DFT results

With DFT-HSE06, we obtain for Ru incorporated on the Y sublattice (RuY) in yttrium aluminum garnet (Y3Al5O12) (remark: less sure for a partly filled d or f shell; the host's gap may be too narrow) a transition level above valence band (+2/+1) of 0.98 eV, a transition level below conduction band (+2/+1) of 5.32 eV, a transition level above valence band (+1/0) of 2.30 eV, a transition level below conduction band (+1/0) of 3.99 eV, a transition level above valence band (0/-1) of 3.58 eV and a transition level below conduction band (0/-1) of 2.71 eV.
With B2GP-PLYP-D3(BJ)//ωB97X-D3(BJ), we obtain for gaseous CMe (name: methylcarbon) (remark: not checked against measurements) a vertical ionization energy of 8.78 eV, an adiabatic ionization energy of 8.51 eV, a vertical electron affinity of 0.15 eV and an anion vertical detachment energy of 0.63 eV.
Calculations on an O atom (neighbours In at 2.07 Å (which has 5 O), In at 2.09 Å (5 O), Zn at 2.27 Å (5 O)) in amorphous In-Zn oxide (In:Zn = 1:1) (defect-free, quenched sample 3, 1 eV broadening, energy scale calibrated to ZnO's measured peak) with r²SCAN with half a core hole (remark: such values missed their lab check; a learned potential made the glass) yield an onset of the O K-edge absorption (where the cross-section reaches 0.25 Mb) of 530.53 eV, a centroid of the O K-edge absorption (over 528 to 548 eV) of 538.11 eV, a peak energy of the O K-edge absorption (1st of 4 peaks) of 532.3 eV, a peak energy of the O K-edge absorption (2nd of 4 peaks) of 535.8 eV, a peak energy of the O K-edge absorption (3rd of 4 peaks) of 538.9 eV and a peak energy of the O K-edge absorption (4th of 4 peaks) of 544.2 eV.
Calculations on the surface reaction SiI3N(CH3)2(ads) → SiI2N(CH3)2(ads) + I(ads) on C49-TiSi2(021) with Si termination (lattice parameters a < c < b) with harmonic transition-state theory on rev-vdW-DF2 (remark: this method missed its lab check on barriers) yield a log10 of the forward rate constant in s⁻¹ (200 °C) of 10.4, a log10 of the forward rate constant in s⁻¹ (300 °C) of 10.9, a log10 of the forward rate constant in s⁻¹ (400 °C) of 11.3, a log10 of the backward rate constant in s⁻¹ (300 °C, per site at unit coverages) of -2.9 and a log10 of the reaction probability per collision from the gas (300 °C) of -0.4.
Calculations on Si on Hf's site next to Y on Hf's site in monoclinic HfO2 [P21/c] (charge -1, C1 symmetry, local vibrational mode: the 3rd highest of 3, mainly a stretch of O-Si) with RPBE at r²SCAN's lattice (remark: its lab check passed, but had no case like this; the structure may be metastable in r2SCAN; may lie within the host's longitudinal optical band) yield a harmonic wavenumber of 814 cm-1.
With r²SCAN+rVV10, we obtain for perovskite SrTiO3 with 1 Sr replaced by La and 1 Ti by Al in a supercell of 4 formula units (lowest in energy of the configurations sampled, (001) film biaxially strained by +3%, P1 structure, pseudocubic setting a ≤ b) (remark: not checked against measurements; for one orientation of the dopants; the cell is polar, so this may be a frozen ferroelectric's response; omits the quantum motion that keeps real SrTiO3 non-polar; includes local shifts around the defects) an ionic polarization from formal charges of 16.4 μC/cm².
Calculations on the gas-phase ion-pair formation e⁻ + GaOBr → GaO⁺ + Br⁻ + e⁻ with PBE0-D3(BJ)//ωB97X-D3(BJ) (remark: not checked against measurements) yield a thermochemical threshold energy at 0 K of 9.64 eV.
With ωB97M-V//ωB97X-D3(BJ), we obtain for the reaction IrF3(OH)⁺(g) → IrF2(OH)⁺(g) + F(g) (remark: not checked against measurements; a ground state's spin is unsure) a dissociation energy at 0 K of 2.30 eV.
Calculations on the reaction Al* + 3 F* + CH4(g) → Al vacancy + AlF2(CH3)(g) + HF(g) at a top Al atom (originally bonded to 5 F) on AlF3 in amorphous form (1.39 nm² surface cell) with RPBE//r²SCAN+rVV10 (remark: r2SCAN+rVV10 missed its lab check on which materials etch; one site of one small amorphous model) yield an overall reaction energy per atom removed of 4.06 eV.
Calculations on an O atom (neighbours Ga at 1.82 Å (which has 4 O), In at 2.12 Å (6 O), Zn at 2.14 Å (5 O); 3.02 Å from the defect) at an O vacancy holding one H (charge +1; as H on metal; the missing O was bonded to 2 In and 1 Ga; nearest metals In at 2.1 Å, In at 2.1 Å, Ga at 2.8 Å, Zn at 3.7 Å and Ga at 3.9 Å) in amorphous In-Ga-Zn oxide (In:Ga:Zn = 2:1:1) with LAK ΔSCF on r²SCAN geometries (remark: not checked against measurements; a learned potential made the glass; includes a lasting rearrangement of the glass; without the cell's charged background, about 0.2 eV higher per unit of positive charge) yield a core-level O 1s binding-energy shift (relative to its element's mean in the defect-free film) of -0.51 eV.
With PBEsol on r²SCAN geometries, we obtain for an extra Ru atom in amorphous Si2N2O (charge -1, Fermi level at mid-gap, mean over cells' lowest sites) (remark: not checked against measurements; a learned potential made the glass; the guest binds to a flaw of the glass in some cells; the glass settled further in some cells) a solution energy (against bulk Ru) of 2.71 eV and a solution energy (against a free Ru atom) of -5.06 eV.
With rev-vdW-DF2 on r²SCAN+rVV10 geometries, we obtain for one Xe atom in organosilicate glass (SiCOH) in porous form (methyl:Si = 2:3, cell formula Si27C18O45H54) (single-cell bottleneck, center-to-nearest-atom distance 2.98 Å in the pristine glass, closest approach 3.35 Å between Xe and H) (remark: not checked against measurements; the glass is a bond-switching model) a barrier to permeation (highest point of the easiest path through the glass, relative to the free gas) of -0.15 eV and a barrier to diffusion (highest point of the easiest path through the glass, relative to the lowest site) of 0.10 eV.